* ZnNi4O5 (Immm): r2SCAN+U m*_DOS (electrons) 0.30 m_0, effective density of states in the conduction band at 300 K 4.1e+18 cm⁻³, separation between the lowest conduction band and the next one of the same spin 0.32 eV, hole mass 1.6 m_0, effective hole mass for density of states calculations 3.7 m_0, effective density of states in the valence band at 300 K 1.8e+20 cm⁻³